First-principles data

Calculations on Sn₂S₃Se (P3̄m1, trigonal) with vdW-DF3-opt2 yield a computed min. direct gap of 1.209 eV.
With PBE0+SOC, we obtain for ZrTe₂S₆ (C2/m, monoclinic) a computed min. direct gap of 1.954 eV.
Calculations on Al₅P₄Sb (I4̄m2, tetragonal) with N12 yield a computed min. direct gap of 0.961 eV.
Calculations on Al4As3Bi (P-43m) with GAM yield a computed min. direct gap of 0.393 eV.